Calculated properties

r²SCAN predicts that lithium tantalate (space group R3c) (LiNbO₃-type crystal, [0001] compressive loading, cell otherwise free to relax) has a transverse strain (perpendicular to the load and to [2-1-10], at 12% compressive strain) of 4.0 %.

r²SCAN predicts that Heusler MgNi2In (space group Fm-3m) (remark: not checked against measurements) has a ballistic conductance per area (across the (001) plane) of 0.962 ×10¹⁵ S/m², a ballistic conductance per area (across the (110) plane) of 0.987 ×10¹⁵ S/m², a ballistic conductance per area (across the (111) plane) of 1.03 ×10¹⁵ S/m² and a ballistic conductance per area (mean over all planes) of 0.991 ×10¹⁵ S/m².